Calculated properties

Ru(Me-amd)2(CO)2 adsorbed on Ru(0001) precovered with 23.9 B per nm², 1.59 nm² cell, Me-amd: N,N'-dimethylacetamidinate / optB88-vdW//rev-vdW-DF2 (remark: the same calculation in rev-vdW-DF2 missed its lab check on clean surfaces; the surface itself rearranges; the search may have missed a lower arrangement of the layer; the clean surface was searched harder than the layer; it binds differently on the clean surface) / change in adsorption energy from the clean surface (positive if weaker): 1.68 eV